HSE predicts that an orthorhombic As3BiPd4(010) slab [#44] (12.0 Å thin film) has a work function of 5.14 eV. r²SCAN gives trigonal BaIrPtS6 [#149] a D(E) averaged from about 0.4 eV below to about 0.4 eV above EF of 0.773 states/eV per atom. WC gives a monoclinic Ag2AlCo3(100) slab [#12] (8.1 Å thin film) a D(E) averaged from about 0.2 eV below to about 0.2 eV above EF of 1.011 states/eV per atom, a spin polarization near the Fermi level of -64.23 % and a maximum site-projected spin moment of 1.686 Bohr magnetons. HSE predicts that a neutral Ba self-interstitial (Ba_i) in trigonal Ba3O9TiZr2 [#164] (pure-element reservoirs, 30-atom supercell) (remark: doubtful: it includes the strain energy of another functional's geometry) has a formation enthalpy of 8.59 eV. DFT-LDA gives orthorhombic InPb3Pd2 [#42] a computed bandgap energy of 0.00 eV. MS-PBEl gives a Ga-on-Ti substitution (Ga_Ti) in monoclinic ordered Zr0.5Ti0.5Te2 [#10] (1/4 substitution) a D(E) averaged from about 0.4 eV below to about 0.4 eV above EF of 0.376 states/eV per atom. DFT-LDA predicts that a neutral Ca self-interstitial (Ca_i) in cubic Ca6Se8Zr [#225] (supercell size: 30 atoms) has a computed widest DOS gap near the Fermi level EF of 1.331 eV and a computed HOMO-LUMO gap of 0.000 eV. r²SCAN gives a Hg-on-Cu substitution (Hg_Cu) (site 2 of 3) in orthorhombic AlCu2GaO4 [#44] (1/8 substitution) a substitutional energy of 2.06 eV. GGA-PBEsol predicts that the (110) surface of HfZrTi2N4 [P4mm] (8.8 Å film) has an E_surf of 1.50 J/m². r²SCAN+rVV10 predicts that a tetragonal AuNiTaTi(110) slab [#99] (6.7 Å thin film) has a work function of 4.56 eV. mBEEF predicts that Sc substituting for Ca in CaPdF4 [I4/mcm] (1 in 4) has a net spin magnetic moment per cell of 1 Bohr magnetons and a maximum site-projected spin moment of 0.253 Bohr magnetons. N12 gives a Pb-on-Al substitution (Pb_Al) in tetragonal Al2LaY [#123] (1/16 substitution) a D(E) averaged from about 0.4 eV below to about 0.4 eV above EF of 0.595 states/eV per atom. r²SCAN+D3(BJ)-ATM+SOC predicts that the (110) surface of Nb3W4Mo [P4mm] (9.0 Å film) has a D(E) averaged from about 0.2 eV below to about 0.2 eV above EF of 0.743 states/eV per atom. r²SCAN predicts that a Cl-on-O substitution (Cl_O) (site 1 of 4) in tetragonal BaNb7O9 [#123] (1/18 substitution) has a substitutional energy of 3.30 eV. GGA-PBEsol gives an Au-on-Ru substitution (Au_Ru) (14-fold site) in tetragonal CaNb2Ru3 [#123] (1/12 substitution) a D(E) averaged from about 0.4 eV below to about 0.4 eV above EF of 0.685 states/eV per atom. MACE-MPA-0 (machine-learned potential) predicts that tetragonal FeMnNi3Pt [#99] has a lowest optical phonon frequency at Γ (imaginary shown as negative) of 80.30 1/cm.